Computed values

- SiO$_2$ on the polar planes of GaN, Si atom (bonded to 3 O at 1.61 to 1.65 Å and 1 N at 1.74 Å; 2.2 Å from the defect's centre; 1.1 Å into the amorphous SiO2 from the interface at the N face (000-1) of GaN) at interstitial H (charge +1; 2.4 Å into the amorphous SiO2 from the interface at the N face (000-1) of GaN) in a stack: r²SCAN ΔSCF on HSE06 geometries (remark: atoms' shifts narrowly missed their lab check; one small model of the interface; the frozen core made Si's shifts 12% too large in test molecules) ΔBE(Si 2p) vs. the interior mean of defect-free amorphous SiO$_2$ 0.59 eV
- clean Si(001)-2×1, band of the antisymmetric Ge-H stretch of GeH2 bonded to Ge (one mode per cell) at the reacting site after the step Ge2H6(g) → Ge2H5* + H* (at neighbouring atoms of two dimers in one row (bare Si and bare Si)), 2.4 nm² cell: rev-vdW-DF2 (remark: the product may have lower forms) harmonic frequency ω 2088 1/cm